DFT results

Calculations on La2Pd4P3 (space group I-4m2) with HISS+SOC yield a volume of 18.7 Å³ per atom.